Computed values

Within r2SCAN+rVV10 with PBEsol's Born charges and ε∞, a (111) superlattice of rock-salt SrO and BaO (2 and 2 cation planes in turn, stress-free, space group R-3m, pseudocubic axes a ≤ b ≤ c, single domain at 0 K and fixed strain) (remark: not checked against measurements) is found to have a directionally averaged static relative permittivity εr of 29.1, an out-of-plane εs of 27.4, a static dielectric constant ε0 in the a direction of 29.1, a static dielectric constant along b of 29.1 and a c-axis static dielectric constant of 29.1.

the reaction in which OH⁻, accompanied by N(CH3)4⁺, splits the Si–N bond of the silicon nitride model fragment Si(NH2)F2-N(SiH3)2 in an aqueous medium (reactants plus 3 explicit H2O, preformed etchant complex conc. 1 M, associative mechanism) was studied in r2SCAN-D4/SMD//B3LYP-D4 (remark: this method missed its lab check; in ωB97M-V/SMD it lies below a neighboring minimum, so is no barrier from that side), where its ΔG(TS3, H transfer) vs. separated reactants at 25 °C equals -15.2 kJ/mol.

Within r2SCAN+rVV10, an F atom (bonded to Hf of the surface) of reacted MoF6 (split into F5Mo (on Hf and O) and F (on Hf)) on fluorine-terminated m-HfO2(001) with a bridging F density of 7.6 nm⁻² (θ = 0.95 nm⁻²) (remark: one of several forms of this termination; the surface is metastable, as it has a lower form; other products may be lower) is found to have a d(F–Hf_surf) of 1.91 Å and a height z (z = 0 at the top heavy atom of the adsorbate-free surface) of 0.8 Å.

the second transition state in the aqueous oxidation of the Si-Si bond of SiH(OH)-Si on an edge of a ten-atom cage cut from silicon and capped with H, as on a (100) face (a cluster model of silicon) by H2O2 with F⁻ (3 further explicit waters, etchant at 1 mol/L, its parts already together, multistep oxidation; at this point: Si-O forms, Si-Si breaks, O-O breaks and 2 H transfers) was studied in ωB97M-V/SMD//B3LYP-D4, where its Si(central)–Si(leaving) Wiberg index equals 0.65, its net atomic charge of the silicon centre from intrinsic atomic orbitals equals 0.93 e and its net atomic charge of the leaving Si from IAO population analysis equals -0.02 e.

the vapor-phase conversion of MoF6 and In(CH3)3 into Mo(CH3)F5 and In(CH3)2F by exchange of ligands was studied in ωB97M-V//ωB97X-D3(BJ) (remark: not checked against measurements), where its enthalpy change of the reaction at 298 K equals 2.0 kJ/mol, its Gibbs free energy of reaction at 100 °C and 1 bar equals 0.1 kJ/mol, its Gibbs free energy of reaction at 200 °C and 1 bar equals -0.7 kJ/mol, its Gibbs free energy of reaction at 300 °C and 1 bar equals -1.6 kJ/mol and its Gibbs free energy of reaction at 400 °C and 1 bar equals -2.6 kJ/mol.

Within PBEsol + Kubo-Greenwood, randomly placed Mo atoms on Cu sites in Cu (Fm-3m) (2.9 per 100 lattice sites, begun with parallel moments, atoms at rest, averaged over directions, two spin channels in parallel) (remark: over 15% unsure, as the sampled cells differ; spin mixing could raise it; relaxed without spin) is found to have an electrical resistivity in the T → 0 limit of 40.9 micro-ohm cm and a ρ_res/c (c = defect concentration) of 14 μΩ cm per % of sites.

A C atom (in a molecule with no bond to the surface; bonded to 3 F and C; one of 2 alike) of intact adsorbed hexafluoroacetylacetone (enol) on amorphous Si3N4 (NH2: 4.3 nm⁻², NH: 4.3 nm⁻²) (θ = 0.86 nm⁻²) was studied in r2SCAN on r2SCAN+rVV10 geometries (remark: one small patch, and a learned potential made the glass; the surface is metastable, as it has a lower form; at best metastable, as a reacted form is lower), where its ground-state Bader charge of C equals 1.84 e and its max–min spread in initial-state C 1s chemical shifts among like atoms equals 0.19 eV.

The Au_Al defect in sapphire (Al2O3) (charge -1, spin 1/2, about C1 symmetry, nucleus: Al with 6 O at 1.84 to 2.01 Å, 2.86 Å from the atom with the most spin) was studied in r2SCAN on HSE06 geometries (remark: the isotropic part lacks core polarization), where its a_iso(²⁷Al) equals -6.57 MHz and its ²⁷Al anisotropic hyperfine constant b (A∥ = a + 2b) equals 0.49 MHz.

Within transition-state theory on r2SCAN+rVV10, the etch step (*Si)SiBr3 + Br(g) → *Si• + SiBr4(g) (Br• breaking the last Si-Si back bond; once the site has reacted with 2 HBr) on Si(111) with one H bonded to every outermost Si atom (1.15 nm² slab cell) (remark: this method missed its lab check on barriers; semilocal DFT tends to lower or remove radicals' barriers; the path was followed in a higher electronic state) is found to have a log10 of the kinetic constant in s⁻¹ for the adsorbed molecule passing over the barrier at 25 °C of 2.6, a log10 of the kinetic constant in s⁻¹ for the adsorbed molecule passing over the barrier at 250 °C of 6.9 and a log10 of the kinetic constant in s⁻¹ for the adsorbed molecule passing over the barrier at 600 °C of 9.2.

Within r2SCAN+rVV10, Y,Gd-codoped polar orthorhombic (Pca2_1) ZrO2 with Y on 3.12% and Gd on 3.12% of the cation sites and compensating vacancies on 1.56% of the O sites (stress-free, one Zr30YGdO63 SQS, homogeneous ferroelectric reversal, oxygen shifting across the cation planes via the Pbcm phase) (remark: this method missed its lab check; real films switch at far lower fields) is found to have a forward intrinsic coercive field (maximum-slope estimate from the switching path) of 15.0 MV/cm and an intrinsic Ec from the steepest slope of the path (backward) of 14.0 MV/cm.

Within r2SCAN, oxygen vacancy with incorporated fluorine near the interface between amorphous Al2O3 and the amorphous SiO2 beneath it (in the amorphous Al2O3, 2.6 Å away from interface 1) (remark: one site in one model; a nearby site is lower; a lower state of another sort isn't counted; a lower structure may be missing; not checked against measurements) is found to have a F binding energy with EF at the valence band edge of a-Al2O3 (free-atom reference, positive = bound) of 4.93 eV.

Within rev-vdW-DF2, an ordered monolayer of the phosphonic acid C6H7O3P (R-PO(OH)2 → RPO3H* + ½ H2, R = phenyl) on clean Ni(111) (grafting density 3.21 molecules/nm², 1 per simulation cell) (remark: this kind of calculation missed its lab check) is found to have a monolayer thickness (top atom of the uncoated surface to top atom of the molecules, excluding H) of 6.3 Å.

A Ga atom (bonded to 4 O; 2.84 Å from the defect) at interstitial H (charge -1; as H on metal; nearest metals In at 1.7 Å, Ga at 2.7 Å, In at 2.8 Å, Ga at 2.8 Å and Ga at 3.4 Å) in amorphous oxide of In and Ga in the atomic ratio 1:1 was studied in r2SCAN (remark: such values missed their lab check; a learned potential made the glass; usually not the lowest form at this charge), where its ⁷¹Ga quadrupolar coupling constant C_Q equals -12.6 MHz and its quadrupole asymmetry parameter η equals 0.61.

Within r2SCAN ΔSCF on r2SCAN+rVV10 geometries, a C atom (bonded to 3 H and C) of intact adsorbed EtOH on clean (101)-oriented anatase-type TiO2 surface (θ = 0.86 nm⁻²) is found to have an EB(C 1s) (adsorbate-free surface E_vac = 0, calibrated to one experimental line) of 290.41 eV.

Within ωB97M-V//r2SCAN+rVV10, the ClF3/In0.5Ga0.5As(110) adsorption system with a bare substrate (non-dissociative adsorption, θ = 0.69 nm⁻²) (remark: the same calculation in r2SCAN+rVV10 missed its lab check; partly dissociated, with a bond stretched by over 18%; the alloy is an ordered stand-in; at best metastable, as a reacted form is lower in r2SCAN+rVV10) is found to have a ΔE_ads (negative means binding) of -0.63 eV.

Within G0W0@ωB97X-D3(BJ)//ωB97X-D3(BJ), gaseous Si(tBu)Cl3 (name: (tert-butyl)trichlorosilane) (remark: not checked against measurements) is found to have a binding energy of occupied level 14 counted down from the HOMO, degenerate levels counted once of 22.7 eV, a binding energy of occupied level 15 counted down from the HOMO, degenerate levels counted once of 25.3 eV, a binding energy of occupied level 16 counted down from the HOMO, degenerate levels counted once of 25.6 eV and a binding energy of occupied level 17 counted down from the HOMO, degenerate levels counted once of 26.4 eV.